Within HSE06 ΔSCF on r2SCAN+rVV10 geometries, a surface Zr atom (bonded to 6 O, and to N of the adsorbate; 1.6 Å below the adsorbate-free surface's top heavy atom) beside intact adsorbed 1,2,4-triazole on hydroxylated m-ZrO2(-111) at a bridging OH coverage of 4.5 nm⁻² (adsorbate coverage of 0.75 per nm²) (remark: its lab check passed, but had no case like this; its calibration, in a metal, may not carry over; less sure for a transition metal in a compound) is found to have a Zr 3d5/2 core ionization energy (relative to the vacuum level of the surface with no adsorbate, calibrated using one experimental peak) of 185.89 eV.
A nearest-neighbor F_O–Ti_Hf pair in HfZrO4 (space group Pc, #7) (ordered phase of the alloy, minimum-energy defect configuration at each q) was studied in DFT-r2SCAN (remark: not checked against measurements), where its charge-state transition level (0/-) referenced to the VBM equals 3.98 eV, its dε(0/-1)/dP, referenced to the VBM equals 20 meV/GPa and its d(EC − ET)/dp, 0/-1 level equals -7 meV/GPa.
An O atom (bonded to 4 Zn; 3.56 Å from the defect) at an O vacancy with one H 2.6 Å away (charge +1; as H on metal; the missing O was bonded to 1 In and 3 Zn; the metals nearest to the vacant site are Zn at 2.4 Å, Zn at 2.6 Å, Zn at 2.7 Å, In at 2.9 Å and Zn at 3.1 Å) in amorphous In-Zn-O with In:Zn = 1:5 was studied in HSE06 on r2SCAN geometries (remark: such values missed their lab check; a learned potential made the glass; includes a lasting rearrangement of the glass), where its ¹⁷O quadrupole coupling C_Q (eQV_zz/h) equals 1.49 MHz.
Within DFT-HSE06, C on O's site next to interstitial Cu in α-quartz SiO2 (space group P3221) (charge +2, spin 1/2, about C1 symmetry, nucleus: O with 2 Si at 1.58 to 1.64 Å, 2.81 Å from the atom with the most spin) (remark: may be spin-contaminated) is found to have a smallest-magnitude principal value of the ¹⁷O hyperfine tensor of -2.01 MHz, a ¹⁷O HFC principal value Aii (second largest in magnitude) of -3.18 MHz, a largest-magnitude principal value of the ¹⁷O hyperfine tensor of -22.4 MHz and a core contribution to the ¹⁷O Fermi contact term of 5.53 MHz.
Al(CH3)3 on Al/Sc-terminated Al3Sc(111) with 7.7 preadsorbed Br atoms/nm² (surface cell area 1.16 nm²) was studied in rev-vdW-DF2 (remark: this method missed its lab check on clean surfaces; it binds differently on the clean surface), where its shift in adsorption energy vs. the clean surface (positive if weaker) equals 0.61 eV.
Within ωB97M-V/SMD//B3LYP-D4, the aqueous cleavage of the Si-N bond of Si(SiH3)3-NHSiH3 (a cluster model of silicon-rich nitride) by HF with H3O⁺ (explicit solvation by 3 extra waters, 1 molar etchant in preassociated form, associative channel) (remark: this method missed its lab check; ωB97M-V's Si-N barriers are far below those from measured etch rates) is found to have a gas-phase electronic contribution to the activation free energy at 25 °C of -101.9 kJ/mol, a continuum solvation contribution to the Gibbs energy of activation at 25 °C of 50.2 kJ/mol, a vibrational zero-point term in the activation Gibbs energy at T = 25 °C of 11.3 kJ/mol, a thermal enthalpy contribution to ΔG‡ at 25 °C of 2.3 kJ/mol and an entropic contribution (−TΔS‡) to the Gibbs free energy of activation at 25 °C of 50.9 kJ/mol.
the elementary step SiCl4* → SiCl3* + Cl* on NbSi2(10-12) (Si termination) with N(CH3)2 pre-adsorbed at 3.3 per nm² (surface cell area 1.53 nm²) was studied in r2SCAN+rVV10//rev-vdW-DF2 (remark: the same calculation in rev-vdW-DF2 missed its lab check on clean surfaces' barriers; the search may have missed a lower arrangement of the layer), where its barrier height from the adsorbed reactant to the transition state equals 1.00 eV, its apparent activation energy relative to the gas-phase reactant equals 0.52 eV and its ΔΔE_TS (covered − clean, each vs. gas phase) equals 0.39 eV.
Within PBEsol ΔSCF on r2SCAN+rVV10 geometries, a Si atom (in Cl3Si; bonded to 3 Cl, and to N of the surface) of the adsorbed product of the step N-H* + SiCl4 → N-SiCl3* + HCl on (111) surface of TiN with a full NH overlayer where the next nitrogen layer would lie (adsorbate coverage of 1.08 per nm²) (remark: its lab check passed, but had no case like this; an idealized termination; the product may have lower forms) is found to have a Si 2p3/2 core-level binding energy relative to EF (calibrated against one experimental peak) of 102.68 eV.